Within GGA-PBEsol, Al₅N₂As₃ (No. 119) (remark: doubtful) is found to have a static relative permittivity of 14.0.
Within r2SCAN+D3(BJ), Na₃ReO₄ (No. 121) is found to have a static relative permittivity of 7.7.
Within GGA-PBEsol, Ba₂SH₂ (No. 164) is found to have a static relative permittivity of 10.9.
Within GGA-PBEsol, YCd₂PO₆ (No. 148) is found to have a static relative permittivity of 32.1.
FrTlI₂ (No. 166) was studied in r²SCAN, where its static relative permittivity equals 9.8.
Within GGA-PBEsol, Al₂CS (No. 115) is found to have a static relative permittivity of 10.8.
Within r2SCAN+D3(BJ)-ATM, KNaNb2O6 (R3m) is found to have a static relative permittivity of 60.5. When K0.5Na0.5NbO3 (alloy, orthorhombic perovskite, Amm2) is measured, the static permittivity is 400 (ceramic, 298 K, at 1 kHz, 92% dense).
Within r2SCAN+D3(BJ), ordered Mg₀.₂₅Hg₀.₂₅Zn₀.₅S (No. 121) is found to have a static relative permittivity of 9.6.
Within r²SCAN, Cs2SnTeO6 (R3) is found to have a static relative permittivity of 7.1.
SrH₂PbO₂BrCl (No. 8) was studied in r²SCAN, where its static relative permittivity equals 12.4.
NaBaLaI6 (P3) was studied in GGA-PBEsol, where its static relative permittivity equals 10.8.
Mg₂AgGaSe₄ (No. 121) (+3.38% [100]/[001] shear strain) was studied in GGA-PBEsol (remark: doubtful), where its static relative permittivity equals 9.0.
Within r²SCAN, foordite (tin niobate) (-1.2% strain applied along the [100] axis) is found to have a static relative permittivity of 91.4.
KLaTi₂O₆ (No. 12) was studied in r2SCAN+D3(BJ)-ATM, where its static relative permittivity equals 17.6.
SrO2 (Immm) was studied in r2SCAN+D3(BJ)-ATM, where its static relative permittivity equals 8.5.
BaCu₂GeS₄ (No. 152) (2 GPa) was studied in r²SCAN, where its static relative permittivity equals 10.1.
Within GGA-PBEsol, BeZn₄S₅ (No. 119) is found to have a static relative permittivity of 8.8.
Within GGA-PBEsol, HfSn₂GeO₈ (No. 10) is found to have a static relative permittivity of 15.4.
Within r²SCAN, KNa₂ZnH₅ (No. 71) is found to have a static relative permittivity of 13.6.
Within GGA-PBEsol, ZnAgVO4 (I-4) is found to have a static relative permittivity of 8.8.
LaBi2O4Br (P4/mmm) was studied in GGA-PBEsol, where its static relative permittivity equals 31.4.
Within r²SCAN, Cs₄ZnP₂ (No. 166) is found to have a static relative permittivity of 8.8.
Within r²SCAN, ordered K₀.₅Na₀.₅SnCl₃ (No. 146) is found to have a static relative permittivity of 7.2.
Within GGA-PBEsol, CaSF (No. 12) (remark: doubtful: it relaxed to a cell whose proportions differ from the given one's by over 8%) is found to have a static relative permittivity of 9.1.